Compound, Symmetry, Method, Remark, Mixing energy relative to NbCoGe and TaCoGe in the F-43m structure [meV per atom]
ordered Ta0.75Nb0.25CoGe, "P-43m, cubic", HSE06, doubtful: it includes the strain energy of another functional's geometry, -0.389